Task: estimate the r2SCAN+rVV10 result for SnSi3 (space group P3m1).
Answer: density of states within about 0.4 eV of the Fermi level 0.101 states/eV per atom

Task: estimate the r2SCAN+SOC result for Nb3Co (space group Pm-3n).
Answer: density of states within about 0.4 eV of the Fermi level 0.933 states/eV per atom

Task: estimate the r2SCAN meta-GGA result for a Sb_Ge center (14-fold site) in MnRu4Ge3 (space group I4/mmm) (1 in 12).
Answer: density of states within about 0.4 eV of the Fermi level 0.431 states/eV per atom, net spin moment of the cell 0.050 μB and largest spin moment on one atom 3.595 μB

Q: What does r2SCAN meta-GGA give for a neutral Vac_Sb center (8-fold site) in CuZr2Sb3 (space group P-4m2) (24-atom cell)?
A: The density of states within about 0.4 eV of the Fermi level is 0.562 states/eV per atom.

Task: estimate the r2SCAN+SOC result for Hf3Zr3CN3 (space group P1).
Answer: density of states within about 0.4 eV of the Fermi level 0.511 states/eV per atom

Task: estimate the DFT (PBEsol) result for a neutral Ni-on-Rh antisite (site 1 of 3) in Nb2Rh3Ni3 (space group Pmmm) (32-atom cell).
Answer: density of states within about 0.4 eV of the Fermi level 0.562 states/eV per atom

Q: What does r2SCAN+SOC give for a Ta_Nb center in Ba3Nb2S7 (space group I4/mmm) (1 in 4)?
A: The density of states within about 0.4 eV of the Fermi level is 0.258 states/eV per atom.

Q: What does optB88-vdW give for Ba2Ga3Sn5 (space group C222)?
A: The density of states within about 0.4 eV of the Fermi level is 0.429 states/eV per atom.

Task: estimate the WC result for W2MoN3 (space group P-6m2).
Answer: density of states within about 0.4 eV of the Fermi level 0.526 states/eV per atom

Q: What does HSE12s give for O substituting for N (next to 4 Hf and 2 Zr) in Hf2ZrTiN4 (space group P4/mmm) (1 in 16)?
A: The density of states within about 0.4 eV of the Fermi level is 0.315 states/eV per atom.

Task: estimate the DFT (PBEsol) result for a Li_Ag center in hcp metallic silver (6.25% Li).
Answer: density of states within about 0.4 eV of the Fermi level 0.287 states/eV per atom

Task: estimate the r2SCAN+SOC result for Lu substituting for Ti (8-fold site) in Ti5Si3 (space group P63/mcm) (1 in 20).
Answer: density of states within about 0.4 eV of the Fermi level 0.654 states/eV per atom

Q: What does r2SCAN meta-GGA give for a neutral Vac_Zr center (14-fold site) in Zr3Mn2Au (space group P4/mmm) (24-atom cell)?
A: The density of states within about 0.4 eV of the Fermi level is 0.937 states/eV per atom, the spin polarisation near the Fermi level is -27.49 %, the net spin moment of the cell is 17.59 μB and the largest spin moment on one atom is 3.270 μB.

Task: estimate the HSE12 result for Sb substituting for Ge (site 4 of 12) in SnGe6Si (space group Cm) (1 in 36).
Answer: density of states within about 0.4 eV of the Fermi level 0.110 states/eV per atom

Q: What does r2SCAN meta-GGA give for a Hf_Ti center (site 2 of 2) in Ti3VC3 (space group Cmcm) (1 in 12)?
A: The density of states within about 0.4 eV of the Fermi level is 0.413 states/eV per atom.

Task: estimate the MS-B86bl result for a neutral Nb-on-Zn antisite in Nb4ZnC2P (space group P-6m2) (32-atom cell).
Answer: density of states within about 0.4 eV of the Fermi level 0.378 states/eV per atom

Q: What does r2SCAN meta-GGA give for a P_N center (site 1 of 3) in W2Mo3N5 (space group P-6m2) (6.67% P)?
A: The density of states within about 0.4 eV of the Fermi level is 0.469 states/eV per atom.

Q: What does DFT (PBEsol) give for an As_Ge center (next to 5 Ge, 2 Mo and 3 W) in WMo4Ge10 (space group Fmmm) (1 in 30)?
A: The density of states within about 0.4 eV of the Fermi level is 0.265 states/eV per atom.

Task: estimate the DFT (PBEsol) result for MgAg5Bi2Se8 (space group P1) (close pair).
Answer: density of states within about 0.4 eV of the Fermi level 0.513 states/eV per atom

Task: estimate the OFR2 result for a neutral La vacancy (15-fold site) in La3Cu3Al (space group P21/m) (28-atom cell).
Answer: density of states within about 0.4 eV of the Fermi level 0.917 states/eV per atom

Task: estimate the DFT (PBEsol) result for a neutral Ti vacancy (site 1 of 2) in Ti4V3C2N5 (space group P-1) (28-atom cell).
Answer: density of states within about 0.4 eV of the Fermi level 0.424 states/eV per atom

Q: What does r2SCAN+SOC give for ScZn2Ga (space group P4/mmm)?
A: The density of states within about 0.4 eV of the Fermi level is 0.507 states/eV per atom.

Q: What does r2SCAN meta-GGA give for a Pb_In center in La7In (space group Fm-3m) (1 in 4)?
A: The density of states within about 0.4 eV of the Fermi level is 1.398 states/eV per atom.

Task: estimate the r2SCAN+SOC result for Ta3WMo8 (space group P1).
Answer: density of states within about 0.4 eV of the Fermi level 0.459 states/eV per atom

Task: estimate the SG4 result for a Zn_Ga center (site 2 of 3) in Y2RuNi3Ga4 (space group P-4m2) (1 in 16).
Answer: density of states within about 0.4 eV of the Fermi level 0.601 states/eV per atom

Task: estimate the HISS result for a neutral Vac_Rh center (site 1 of 3) in Mo3Rh5 (space group Amm2) (32-atom cell).
Answer: density of states within about 0.4 eV of the Fermi level 0.592 states/eV per atom

Task: estimate the DFT (PBEsol) result for a neutral H interstitial in Ba3Mg2Al7 (space group C2/m) (36-atom cell).
Answer: density of states within about 0.4 eV of the Fermi level 0.436 states/eV per atom

Q: What does HSE06 hybrid DFT give for Zr3Ta2Ti3Si8 (space group Pm)?
A: The density of states within about 0.4 eV of the Fermi level is 0.387 states/eV per atom.

Task: estimate the r2SCAN+D3(BJ) result for TaW3Se8 (space group Pmm2).
Answer: density of states within about 0.4 eV of the Fermi level 0.258 states/eV per atom

Task: estimate the optB88-vdW result for Sr substituting for La in LaZnAl2Si (space group I4mm) (1 in 9).
Answer: density of states within about 0.4 eV of the Fermi level 0.439 states/eV per atom

Q: What does r2SCAN+rVV10 give for a Bi_Ge center (next to 5 Ge, 2 Ta and 3 W) in Ta2WGe6 (space group C222) (1 in 24)?
A: The density of states within about 0.4 eV of the Fermi level is 0.319 states/eV per atom.

Task: estimate the r2SCAN meta-GGA result for a neutral Ni vacancy in NiCu2Si (space group I-4m2) (32-atom cell).
Answer: density of states within about 0.4 eV of the Fermi level 0.387 states/eV per atom